Calculated properties

According to r2SCAN+rVV10, the reaction MoOCl4 → MoOCl3* + Cl* at a full inhibitor layer of aniline (bound by aniline → C6H6N* + ½ H2; 4.5 per nm²) on bare TiN(100) surface (1.78 nm² supercell) (remark: an unconfirmed saddle) has a r‡(Mo–Cl) for the reacting atoms of 3.15 Å and a r‡(Cl–Ti) for the reacting atoms of 2.88 Å.

At the HSE06 level, the H_C defect in beta-SiC (net charge +3 e) (remark: from a small supercell, whose images affect the defect strongly; rough, as an atom is too loosely held to be harmonic) shows an on-site spring constant k_min of hydrogen in the most compliant direction of 1.7 eV/Å², an on-site force constant of H along the intermediate principal axis of 1.7 eV/Å² and a H self-force constant along the stiffest principal axis of 2.8 eV/Å².

According to ωB97M-V//ωB97X-D3(BJ), gaseous AsO2Cl (name: chlorodioxoarsenic) has an E(cation, optimized) − E(cation, neutral geometry) of -0.54 eV and a negative-ion energy change on relaxing from the neutral's geometry of -1.62 eV.

According to optB88-vdW//rev-vdW-DF2, the step in which adsorbed CHCHCHC and adsorbed O react to give adsorbed CCHCHC and adsorbed OH on Ru(10-11) (remark: the same calculation in rev-vdW-DF2 missed its lab check) has a transition-state energy relative to the separately adsorbed reactants of 1.46 eV.